| Formula | Symmetry | System | Method | Remark | Result |
|---|---|---|---|---|---|
| aqueous cleavage of the Si-Si bond of SiH3-SiH3 (a cluster model of silicon) by F⁻ with NH4⁺ | - | 3 extra explicit H2O, [preassociated etchant] = 1 M, associative mechanism | PBE0-D3(BJ)/SMD//B3LYP-D4 | this method missed its lab check; rough, as its top isn't a saddle | Δ‡G at 25 °C (greatest increase from the reactants or any preceding local minimum) 103.1 kJ/mol; log10(k_Eyring/s⁻¹) per bond at 25 °C with 1 mol/L pre-associated etchant -5.3 |
| fluorine atom adsorbed on an amorphous HfO2 film surface with 6.7 × 10¹⁴ OH/cm² | - | areal density of adsorbates: 0.84 nm⁻² | r2SCAN+rVV10 | one small patch, and a learned potential made the glass | slab deformation energy 2.08 eV; interaction energy between the distorted adsorbate and distorted surface -5.03 eV; non-local van der Waals contribution to the adsorption energy -0.07 eV; adsorption-induced change in zero-point energy 0.05 eV; harmonic wavenumber of the highest-frequency adsorbate mode 514 1/cm |
| gas-phase dipolar dissociation e⁻ + GaH2(PH3) → GaH2⁻ + PH3⁺ + e⁻ | - | - | ωB97M-V//ωB97X-D3(BJ) | not checked against measurements | thermodynamic threshold (T = 0 K) 9.05 eV |
| AlMe2Cl adsorbed on the bare Ni(100) surface | - | not dissociated, surface concentration 1.04E14 cm-2 | r2SCAN+rVV10 | at best metastable, as a reacted form is lower in r2SCAN+rVV10 | closest bonding distance of adsorbate Al to surface Ni 2.33 Å; closest bonding distance of adsorbate C to surface Ni 2.04 Å; largest-magnitude change in Al-C bond length on adsorption (signed) 0.271 Å; largest-magnitude change in Al-Cl bond length on adsorption (signed) 0.023 Å; largest-magnitude change in C-H bond length on adsorption (signed) 0.016 Å |
| amorphous oxide of In and Ga in the atomic ratio 1:2 | - | O atom (neighbours Ga at 1.88 Å (which has 5 O), Ga at 2.02 Å (6 O), In at 2.17 Å (6 O), In at 2.33 Å (6 O); 2.68 Å from the defect) at an O vacancy (charge +2; the missing O was bonded to 1 In and 2 Ga; nearest metals Ga at 2.1 Å, In at 2.1 Å, Ga at 2.2 Å, Ga at 2.6 Å and Ga at 3.4 Å) | r2SCAN ΔSCF | not checked against measurements; a learned potential made the glass; includes a lasting rearrangement of the glass; without the cell's charged background, about 0.2 eV higher per unit of positive charge | oxygen 1s core-level binding energy minus its mean value in the film without defects 0.26 eV |
| adsorbed Ni(CO)4 on Al/Ni-terminated NiAl(110) | - | - | RPBE//rev-vdW-DF2 | the same calculation in rev-vdW-DF2 missed its lab check | Ead (negative = bound) 0.63 eV; E_f (vs. Ni(s), CH4(g), H2O(g), H2(g)) 8.85 eV |
| a-InGaZnO (In:Ga:Zn = 2:1:1) | - | 12 O atoms (those within 4 Å of the defect) at an O vacancy (charge +2; the missing O was bonded to 2 In and 1 Zn; nearest metals In at 2.5 Å, In at 2.5 Å, Zn at 2.6 Å, Ga at 2.7 Å and Ga at 3.4 Å) | DFT (r2SCAN) | not checked against measurements; a learned potential made the glass; without the cell's charged background, about 0.2 eV higher per unit of positive charge | average O 1s XPS binding-energy shift (initial-state approximation, referenced to the same atoms without the defect) 0.07 eV |
| Ge-I | - | Ni substitutional, overall spin moment 1 μB when the defect charge is -1, 2 μB when it is -2 | HISS | the spin is unsure; such values missed their lab check | PL FWHM (0 K, electron capture, initial charge -1) 0.08 eV; emission linewidth at 0 K for hole capture by the -2 charge state 0.06 eV |
| amorphous Al2O3 with 7.2×10¹⁴ OH/cm² | - | tricarbonyl(trimethylenemethane)ruthenium adsorbed on a full inhibitor layer of bis(dimethylamino)dimethylsilane (bound by SiMe2(NMe2)2 + H* → SiC4H12N* + C2H7N; 1.8 per nm²), 1.11 nm² slab cell, gas phase at 10 Pa | transition-state theory on r2SCAN+rVV10 | not checked against measurements; one patch of a glass that a learned potential made; the slab has a lower form; with estimated vibrations | lg θeq for molecular adsorption at 250 °C, with no reactions considered -9.2 |
| interstitial H in amorphous In-Ga-Zn oxide (In:Ga:Zn = 5:1:3) | - | mean over sites | DD-PBE0 | a learned potential made the glass; not checked against measurements | smallest single-jump barrier for the proton to move to another O, charge +1 0.74 eV |
| gaseous AlFBr2 | - | name: dibromofluoroaluminium | PBE0-D3(BJ)//ωB97X-D3(BJ) | - | ionization energy without geometry relaxation 10.88 eV; adiabatic ionisation potential (AIP) 10.59 eV |
| Cu | Fm-3m, no. 225 | compressive loading in the [110] direction, uniaxial stress state | DFT (r2SCAN) | - | initial modulus of elasticity 159 GPa |
| Si-terminated TiSi(210) slab with Ti(CH2) adsorbed (bulk axes b < c < a) | - | - | optB88-vdW//rev-vdW-DF2 | the same calculation in rev-vdW-DF2 missed its lab check | E_form (ref. Ti(s), CH4(g), H2(g)) 1.44 eV |
| gas-phase dissociation Si(OH)3(OMe) → Si(OH)3 + OCH3 | - | - | ωB97M-V//ωB97X-D3(BJ) | not checked against measurements | bond strength (BDE, 0 K) 5.32 eV |
| gaseous GeCl2(OH) | - | name: dichloro(hydroxo)germanium | ωB97M-V//ωB97X-D3(BJ) | not checked against measurements | ionization energy without geometry relaxation 9.45 eV; adiabatic ionisation potential (AIP) 8.24 eV; vertical electron affinity (VEA) 2.48 eV; electron affinity E(optimized neutral) − E(optimized anion) 3.57 eV; E(neutral) − E(anion) at the anion's equilibrium geometry 4.39 eV |
| self-trapped holes (a peroxide at charge +2) in amorphous In-Ga-Zn oxide (In:Ga:Zn = 4:2:3) | - | on atoms within a few Å of an O site at the top of the valence band, originally bonded to Zn at 1.91 Å, In at 2.11 Å, In at 2.12 Å, Fermi level at the conduction band minimum, against the perfect film | HISS | a learned potential made the glass; not checked against measurements, and a related check on crystals missed; one site in one model | E^f (q = +2) 4.05 eV |
| hcp Ru(0001) / 14.7 O atoms per nm² / CsCl-type NiAl(110) junction | - | stacking listed from the bottom, 13:7 coincidence supercell, up to 1.1% strain, close-packed rows aligned | LDA + Landauer transport | the same calculation in r2SCAN missed its lab check on sharp joins of pure metals; an idealized interface; its magnetic state is unsure; a lower structure may exist | specific resistance (resistance × area) 2.70 fΩ m²; 1 − T̄ for electrons incident from the lower Ru (T̄ = mean transmission probability) 83.0 %; mean backscattering probability for electrons from the upper NiAl 72.2 %; area-normalized Landauer conductance 0.2874 ×10¹⁵ S/m² |
| Ta(NH)F4* → TaF4* + NH* on the N-terminated ε-TaN(10-11) surface | - | - | r2SCAN+rVV10//rev-vdW-DF2 | the same calculation in rev-vdW-DF2 missed its lab check | activation energy from the adsorbed reactant 0.57 eV |
| zircon-type HfSiO4 | - | complex formed by a P dopant on a Si site and a missing Si atom, lowest-energy configuration for each charge state | DFT (r2SCAN) | the supercell may bias an open shell's anisotropy; not checked against measurements | minimum principal component of the elastic dipole tensor for q = 0 (positive = expansive) -10.1 eV; intermediate eigenvalue of the elastic dipole tensor in charge state 0 (positive for lattice expansion) 3.8 eV; largest principal value of the elastic dipole tensor in charge state 0 (positive for lattice expansion) 8.1 eV |
| interstitial H in amorphous In-Ga-Zn oxide (In:Ga:Zn = 2:1:3) | - | mean over O sites bonded to 3 In + 1 Zn | DFT (r2SCAN) | a learned potential made the glass; not checked against measurements | relative energy with respect to the average oxygen site, charge +1 0.01 eV |
| F-Si(100) surface (2×1, 1 F on each dimer atom) | - | etch step F2(g) → F (on a further Si and a further Si) + F (on a further Si), with the surface's Si-Si parted (the first reaction of F2 near the C-Si back bond of (*Si)CF3; once the site has reacted with 2 F2; C in place of the reacting Si atom), 1.18 nm² supercell | r2SCAN+rVV10 | the saddle may be that of another motion | scissile F–F bond length in the transition-state geometry 1.41 Å |
| beta-Ga2O3 | - | complex formed by a F dopant on an O site and an interstitial H atom, lowest-energy configuration for each charge state | DFT (r2SCAN) | the pair may not be bound; not checked against measurements | (0/2+) level relative to the valence band maximum 2.91 eV; rate of change with pressure of ET − EV for the (+2/0) level 10 meV/GPa; pressure coefficient of EC − ε(+2/0) 35 meV/GPa |
| vapor-phase exchange reaction of ZrF4 with SiH3N(CH3)2 yielding Zr(N(CH3)2)F3 and SiH3F | - | - | collision-limit rate theory on ωB97M-V//ωB97X-D3(BJ) | not checked against measurements; no saddle was found, and the real rate may be far lower; a second search found a slower path, over a saddle | upper bound on log10 k_HPL at 100 °C (k in cm³/molecule/s) -12.6; upper bound on log10 k_HPL at 200 °C (k in cm³/molecule/s) -11.9; upper bound on log10 k_HPL at 300 °C (k in cm³/molecule/s) -11.4; upper bound on log10 k_HPL at 400 °C (k in cm³/molecule/s) -11.1 |
| gaseous WO2I2 | - | 10 Pa in N2 carrier gas at 100 Pa | unimolecular rate theory on ωB97M-V//PBE0-D3(BJ) | this method missed its lab check on main-group rates | log k upper limit (base 10, k in s⁻¹) for total one-step unimolecular decomposition at 100 °C -24.2; log k upper limit (base 10, k in s⁻¹) for total one-step unimolecular decomposition at 200 °C -16.1; log k upper limit (base 10, k in s⁻¹) for total one-step unimolecular decomposition at 300 °C -11.0; log k upper limit (base 10, k in s⁻¹) for total one-step unimolecular decomposition at 400 °C -7.5; temperature for an upper-limit total one-step unimolecular decomposition rate of 0.01 s⁻¹ 670 °C |
| wurtzite-structure Al0.67Sc0.33N with 12.5% cation-site occupancy by silicon and 4.17% charge-compensating metal-site vacancies | - | fully relaxed, single Al24Sc16Si6N48 SQS | DFT (LDA) | the same calculation in r2SCAN+rVV10 missed its lab check | high-frequency dielectric constant perpendicular to the c axis 5.42; high-frequency dielectric constant parallel to the c axis 5.65 |
| adlayer of MoCp on Mo/N-terminated β-Mo2N(001) | - | 1.62 nm² surface supercell | RPBE//rev-vdW-DF2 | not checked against measurements; lies above a mixture of thinner and denser layers in rev-vdW-DF2 | adlayer formation energy per adsorbate at 1.2/nm², with bulk Mo, gaseous CH4 and gaseous H2 as reference states 6.57 eV; adlayer formation energy per adsorbate at 2.5/nm², with bulk Mo, gaseous CH4 and gaseous H2 as reference states 6.57 eV |
| the reaction AlCl4* → AlCl3* + Cl* on Al-terminated RuAl(100) | - | - | rev-vdW-DF2 | this method missed its lab check | activation energy from the adsorbed reactant 0.22 eV |
| HfCp2Me2 adsorbed on bare RuO2(110) | - | coverage 0.85 per nm², intact | rev-vdW-DF2 | the same calculation in r2SCAN+rVV10 missed its lab check; at best metastable, as a reacted form is lower in r2SCAN+rVV10 | energy of adsorption, negative when adsorption is favorable -1.98 eV |
| Si30C10O55H30 model of organosilicate glass (SiCOH) with a methyl-to-silicon ratio of 1:3 | - | one Ne atom, saddle point at one simulation cell's bottleneck, Si13O13 ring, centered 1.55 Å from the closest atom of the pristine glass, closest contact Ne···H = 2.25 Å | r2SCAN+rVV10 | the glass is a bond-switching model | net charge on the Ne atom by Bader partitioning -0.02 e; largest single-atom displacement of the glass network 0.83 Å; glass strain energy 0.13 eV |
| aqueous conversion of [Sn(OH)4(H2O)2] (distorted octahedral, singlet) to [Sn(OH)4] (tetrahedral, singlet) | - | H₂O(l) used to balance the equation | PBE0-D3(BJ)/SMD//B3LYP-D4 with no outer waters | not checked against measurements | standard Gibbs energy change (ΔG°, 25 °C) 5.6 kJ/mol |
| Mo (110), bare | - | bis(tert-butylimido)bis(dimethylamido)molybdenum adsorbed, 1.54 nm² slab cell, gas phase at 10 Pa | transition-state theory on r2SCAN+rVV10 | - | lg θeq for molecular adsorption at 250 °C, with no reactions considered 0.0 |
| oxygen interstitial defect in a-Ga-Zn-O, Ga/Zn = 1/2 | - | site that forms a peroxide in charge state 0, with one O bonded to Ga at 1.89 Å and Zn at 2.03 Å and the other to Zn at 2.05, 2.23 and 2.24 Å | DFT (r2SCAN) | a learned potential made the glass; not checked against measurements, and a related check on crystals missed; a single hole may be bound too weakly; one site in one model | (1−/0) level's depth below the conduction band minimum 1.19 eV; (2−/1−) level's depth below the conduction band minimum 1.06 eV; (1−/0) level relative to the valence band maximum 0.35 eV; (2−/1−) level relative to the valence band maximum 0.48 eV |